{"compound": "methylated amorphous SiO2 (a model of SiOCH), with 2.8 Si-CH3 and 1.4 OH per nm²", "system": "reaction [C4H9O3P]H* + Hf(NMe2)4 → [C4H9O3P]Hf(NMe2)3* + HNMe2 (Hf(NMe2)4 = tetrakis(dimethylamido)hafnium) at a full inhibitor layer of butylphosphonic acid (bound by BuPO3H2 + OH* → PC4H10O3* + H2O; 0.7 per nm²), 1.45 nm² cell, gas at 10 Pa", "method": "transition-state theory on optB88-vdW//r2SCAN+rVV10", "remark": "not checked against measurements; one patch of a glass that a learned potential made; the slab may have a lower form; with estimated vibrations", "Ea,des of the gaseous product at 250 °C (Arrhenius) [eV]": 0.73, "log10 k_des (k_des in s⁻¹) for the gaseous product at 250 °C": 10.7}
{"compound": "clean (0001) facet of Ru", "system": "triethylaluminium adsorbed on a full inhibitor layer of aniline (bound by aniline → C6H6N* + ½ H2; 1.9 per nm²), less one molecule per cell,, supercell area of 1.57 nm²", "method": "rev-vdW-DF2//r2SCAN+rVV10", "remark": "not checked against measurements", "energy of molecular adsorption, with negative values meaning bound [eV]": -2.21}
{"compound": "the reaction Mo(PhEt)2* → Mo(PhEt)* + PhEt* on Mo(110)", "system": "PhEt: ethylbenzene", "method": "RPBE//rev-vdW-DF2", "remark": "the path may rise further; only an estimate, as no saddle converged", "apparent activation barrier, referenced to the gas-phase reactant [eV]": 1.34}
{"compound": "non-crystalline Al2O3 with 7.2 surface OH groups per square nanometer", "system": "reaction O-[C3H9Si]* + MoO2Cl2 → O-MoOCl2(O[C3H9Si])* at a full inhibitor layer of (dimethylamino)trimethylsilane (bound by SiMe3(NMe2) + H* → SiC3H9* + C2H7N; 2.7 per nm²), less one molecule per cell,, surface cell area 1.11 nm², p = 10 Pa", "method": "transition-state theory on rev-vdW-DF2//r2SCAN+rVV10", "remark": "not checked against measurements; from a constrained structure, not a true saddle; one patch of a glass that a learned potential made; the slab has a lower form; with estimated vibrations", "log10 of the forward rate constant from the adsorbed state (s⁻¹) at 400 °C": 0.7}
{"compound": "otherwise H-covered Si(001)-2×1, with one As atom just under the site", "system": "reaction Si2H6(g) → SiH3* + SiH3* (dissociative adsorption) at the two atoms of one dimer (bare Si and bare Si), 2.36 nm² cell", "method": "r2SCAN+rVV10", "d_Si–Si in the final state (FS), shorter of two bonds formed [Å]": 2.33, "product Si-Si bond distance (longer of the two bonds formed) [Å]": 2.35}
{"compound": "Sc-substituted CaTiO3 perovskite (2 Sc replacing Ti, 1 O vacancy, 8-f.u. cell)", "system": "stress-free P1 cell, most stable ordering found, pseudocubic frame with a ≤ b ≤ c", "method": "LDA", "remark": "not checked against measurements; includes local shifts around the defects", "mean Ti polar displacement along the a axis [Å]": 0.031, "b component of the average Ti polar displacement [Å]": 0.027, "mean polar displacement Δ_Ti along c [Å]": 0.056}
{"compound": "ZnMe2 adsorbed on a free monolayer of MoS2", "system": "associative (non-dissociative) adsorption at 0.72 nm⁻²", "method": "HSE06-D3//r2SCAN+rVV10", "remark": "not checked against measurements", "adsorption energy (negative if bound) [eV]": -0.52}
{"compound": "otherwise clean Si(001)-(2×1) with one subsurface Ge atom directly below the reaction site", "system": "reaction SiH2Cl* → SiH2* + Cl* (decomposition of an adsorbed fragment; the group's Cl moves to a surface Si atom that is three or more bonds from its site, and its Si atom bonds to a surface Si atom that is two bonds from its site) at the two atoms of one dimer (Si-SiH2Cl and Si-Cl), surface supercell of 2.36 nm²", "method": "r2SCAN+rVV10", "remark": "not checked against measurements", "reaction energy to the product, at the best site found [eV]": -0.90}
{"compound": "an intermediate of the gas-phase reaction WCl5 + Si(NH2)4 → W(NHSi(NH2)3)Cl4 + HCl", "system": "doublet, whose only reacting bonds are the old H-N and the new W-N; second reactant: a molecular model of an amino group; surface modeled: silicon nitride", "method": "ωB97X-V", "total Hirshfeld charge of the reactant 1 fragment [e]": -0.41, "Nα − Nβ on the first reactant fragment": 0.96}
{"compound": "amorphous In-Ga-Zn-O (In:Ga:Zn = 1:1:4)", "system": "Zn atom (bonded to 4 O at 1.90 to 2.01 Å), quenched structure 4, no defects", "method": "r2SCAN", "remark": "such values missed their lab check; a learned potential made the glass", "QCC C_Q for Zn-67 [MHz]": -20.0, "quadrupole asymmetry parameter η": 0.41}
{"compound": "gas-phase dissociation YCp2⁻ → YCp + Cp⁻", "method": "ωB97M-V//ωB97X-D3(BJ)", "remark": "not checked against measurements; spin-contaminated; a ground state's spin is unsure", "reaction energy for dissociation at 0 K [eV]": 2.63}
{"compound": "iridium", "space_group": "Fm-3m", "system": "freestanding 1.09-nm-thick (110)-oriented thin film, at 300 K, for charge transport in the [001] direction in a slab of 8 atomic planes", "method": "RPBE on rescaled r2SCAN geometries", "remark": "not checked against measurements; a lower magnetic state may have been missed; functionals differ widely on its moments", "width-normalised ballistic conductance for a chemical potential shift of -0.2 eV [G₀/nm]": 16.4, "width-normalised ballistic conductance for a chemical potential shift of -0.1 eV [G₀/nm]": 17.7, "width-normalised ballistic conductance for a chemical potential shift of +0.1 eV [G₀/nm]": 18.4, "width-normalised ballistic conductance for a chemical potential shift of +0.2 eV [G₀/nm]": 19.5}
{"compound": "diamond cubic Si", "space_group": "Fd-3m", "system": "Al on Si's site next to interstitial Ni, in its lowest form at each charge", "method": "DD-r2SCAN", "algebraically smallest eigenvalue of Pij, the elastic dipole tensor, in the -1 charge state with EF at the valence-band edge (positive if the crystal expands) [eV]": 3.8, "median eigenvalue of Pij for q = -1 and EF = Ev (positive = lattice expansion) [eV]": 5.7, "maximum principal elastic dipole, charge -1, EF − E_VBM = 0 (positive for expansion) [eV]": 7.4}
{"compound": "adsorbed CNH2 on Al/Sc-terminated Al3Sc(111)", "method": "RPBE//rev-vdW-DF2", "remark": "the same calculation in rev-vdW-DF2 missed its lab check", "E_f [CH4(g)/NH3(g)/H2(g) reference] [eV]": 2.30}
{"compound": "free-standing TiO2 in the rutile structure (P42/mnm, (101) slab, thickness = 6 cation layers)", "system": "2×1 slab model with a 50 Å² cross section, 5 HF added to each of its two faces", "method": "PBEsol on r2SCAN+rVV10 geometries", "remark": "not checked against measurements; these methods wrongly put other TiO2 phases below rutile", "energy with respect to bulk rutile (P42/mnm) and gas-phase HF at 0 K [meV per cation]": -284.3}
{"compound": "amorphous In-Ga-Zn-O (In:Ga:Zn = 10:1:1)", "system": "O atom (neighbours In at 2.08 Å (which has 5 O), In at 2.17 Å (5 O), In at 2.31 Å (6 O), In at 2.42 Å (6 O); 2.47 Å from the defect) at an O vacancy (charge +2; the missing O was bonded to 4 In; nearest metals In at 2.3 Å, In at 2.4 Å, In at 2.4 Å, In at 2.8 Å and In at 3.4 Å)", "method": "HSE06 on r2SCAN geometries", "remark": "such values missed their lab check; a learned potential made the glass", "¹⁷O NMR quadrupolar coupling parameter C_Q [MHz]": 2.59, "quadrupole asymmetry parameter η": 0.36}